PBE0 gives Cd₈S₆SeTe (space group Pm, No. 6) (remark: doubtful: it includes the strain energy of another functional's geometry) an energy of mixing ΔE_mix (reference states: Cd₄S₃Te and Cd₄S₃Se, both in space group R3m) of 0.671 meV/atom.